Computed values

- Pd2BiTe (P-6m2, hexagonal), -2.4% uniaxial strain along [1-100]: LDA calculated band gap 0.00 eV
- C2H10N2Se5 (P2_12_12, orthorhombic): HSE06+D3(BJ) calculated minimum direct band gap 1.615 eV, directionally averaged hole effective mass (harmonic mean) 2.313 m0
- Ba5Sb2OTe (P4/mmm): MACE-MPA-0 (machine-learned potential) enthalpy of formation -1.57 eV/atom
- NaAgI6 (P-1), +1.5% biaxial strain in the (001) plane, other dimensions held: GLLB-SC calculated band gap 0.80 eV
- SbInF6 (R-3, rhombohedral): PBEsol calculated minimum direct band gap 3.344 eV
- silver(I) oxide (Fd-3m, cubic): DD-r²SCANH calculated band gap 3.97 eV; vs experiment: Ag2O (Pn-3m): band gap 1.2 eV (approximate value)
- MnIrCoAl (P4/nmm): r2SCAN average volume per atom 12.9 A^3/atom
- BaMgMnO4 (I4mm, tetragonal): r2SCAN highest spin moment of any atom 2.731 Bohr magnetons
- ordered Zr0.75Ti0.25As (P3m1, trigonal), at 5 GPa: OFR2 electronic density of states near the Fermi level (within about 0.2 eV) 0.349 states/eV per atom
- Hf4ScGaN2 (P-6m2), +2% uniaxial strain along [1-100]: r2SCAN mean transverse normal strain -0.466 %
- ordered Hf0.5Zr0.5CoB3 (C2/m, monoclinic): PBEsol minimum optical phonon frequency ω_min at the Γ point (imaginary modes negative) 148.9 cm^-1
- Cs2TiI3Cl3 (Fmm2, orthorhombic): DSH calculated band gap 3.31 eV
- C4H9N7 (P2_1/m, monoclinic), at 4 GPa: r²SCAN+D3(BJ) (remark: doubtful) directionally averaged hole effective mass (harmonic mean) 6.684 m0
- CuInBr4 (I-4): AM05 average volume per atom 33.4 A^3/atom
- vanadium ditelluride (Pnnm, orthorhombic): PBEsol (remark: not the ground state) mass per unit volume 7.431 g/cm^3, mean NN distance 2.635 Å, a 5.907 Å, b 6.726 Å, c 3.444 Å, V-site bond length averaged over the 6 nearest neighbours 2.643 Å
- Ti3Se4Te2 (C2/m, monoclinic): rev-vdW-DF2 electronic density of states near the Fermi level (within about 0.2 eV) 0.415 states/eV per atom